First-principles data

We ran DFT (PBEsol) on HfTaNbWSi2 (Cm) and found that its computed band gap E_g is 0.00 eV.
We ran vdW-DF-C09 on RbTcF6 (R-3m) and found that its average volume per atom is 15.5 Å^3/atom.
We ran rMS-RPBEl on Zn2HfGeO6 (R3) and found that its formation energy per atom is -1.88 eV per atom.
We ran SevenNet-0 (machine-learned potential) on ZrAgAl (P-6m2) (remark: doubtful: it relaxed to a cell whose proportions differ from the given one's by over 8%) and found that its G_H is 30.16 GPa, its VRH-averaged elastic modulus E is 82.33 GPa, its elastic stiffness constant C11 is 143.5 GPa, its elastic stiffness constant C12 is 90.14 GPa, its elastic stiffness constant C13 is 81.91 GPa and its elastic stiffness constant C33 is 123.5 GPa.
When hafnium on the calcium site in CaLaAl2Si2 (P-3m1) (1/4 substitution) is calculated with HSE06 hybrid DFT, the density of states N(E) averaged over approximately E_F ± 0.4 eV is 0.275 states/eV per atom.
We ran HSE06 hybrid DFT on LuLi5 (C2/m) and found that its formation energy per atom is 0.10 eV per atom.
We ran r2SCAN meta-GGA on a neutral Te-on-Pd antisite in Pd2Te3 (R-3m) (35-atom cell, Te-rich) and found that its formation energy is 0.16 eV.
When Re substituting for Mo (6-fold site) in Mo3C2Si (P63/mmc) (1 in 24) is calculated with DFT (PBEsol), the energy of substitution is 1.57 eV.